DFT results

1. HF₂⁻-mediated Ta–O bond scission in the Ta₂O₅ model cluster TaO(OH)₂-OTaO(OH)₂ in water, microsolvated with 1 extra explicit H₂O, c(etchant) = 1 mol L⁻¹, new group adds to the metal first: ωB97M-V/SMD//B3LYP-D4 (remark: this method missed its lab check; the change with temperature is unreliable; the metal has fewer neighbors than in many solids, so may react far more easily than its film; the metal may hold too few waters; with so few waters the barrier may be far off; ωB97M-V's barriers on metals are below measured ones; forms with a further bridge, which can be much lower, were left out) Gibbs energy barrier at 80 °C (largest rise from the reactants or any minimum reached first) 61.2 kJ/mol, log10 of the Eyring rate per bond in s⁻¹ (80 °C, 1 mol/L of etchant) 3.8
2. the gas-phase ligand exchange BBr(CH2CH3)2 + Zn(C2H5)2 → B(CH2CH3)3 + Zn(C2H5)Br: ωB97M-V//ωB97X-D3(BJ) (remark: not checked against measurements) reaction enthalpy at 298 K -97.3 kJ/mol, Gibbs energy of reaction at 100 °C and 1 bar -89.4 kJ/mol, Gibbs energy of reaction at 200 °C and 1 bar -87.3 kJ/mol, Gibbs energy of reaction at 300 °C and 1 bar -85.1 kJ/mol, Gibbs energy of reaction at 400 °C and 1 bar -83.0 kJ/mol
3. Nd-substituted wurtzite GaN (33.3% cation-site substitution), zero stress, one Ga₃₂Nd₁₆N₄₈ special quasirandom structure (SQS), single-domain: DFT-PBEsol (remark: the same calculation in r2SCAN+rVV10 missed its lab check) piezoelectric constant d33 14.4 pm/V, piezoelectric constant d31 -7.8 pm/V, piezoelectric constant d15 -10.1 pm/V, piezoelectric constant d33,f of a clamped film (along c) 6.47 pm/V
4. h-boron nitride, substitutional C on the B site next to substitutional C on the N site, at the measured lattice, charge +1, spin 1/2, about C2v symmetry, nucleus: B with 3 N at 1.43 to 1.48 Å, 3.78 Å from the atom with the most spin, mean of 2 alike: r²SCAN on HSE06 geometries (remark: in a test radical the isotropic part was over 25% off the all-electron value) isotropic ¹¹B hyperfine coupling a -4.32 MHz, axial ¹¹B hyperfine coupling b (A∥ = a + 2b) 0.56 MHz